Computed values

Ca2ZnSb2 in Ibam, No. 72 was studied in r²SCAN+rVV10, where its rms displacement of Sb along the a axis at 298 K equals 0.108 angstrom, its Sb rms displacement from equilibrium along b, ⟨u_b²⟩^(1/2), at 298 K equals 0.103 angstrom and its u_rms,∥c(Sb, 298 K) equals 0.100 angstrom.